Crystal  Symmetry  System  Method  Remark  Result
SrAl4  I4/mmm, no. 139  dilute S dopant  r²SCAN  it replaces Al; with a chemical potential of -0.2 eV for the replaced atom  enthalpy of dissolution of the solute from its elemental form -1.06 eV
Cu2GaAlTe4  I-4  (101) surface, ending in Te over Ga, from the bulk band edges  HSE06  -  valence band maximum below the vacuum level 5.27 eV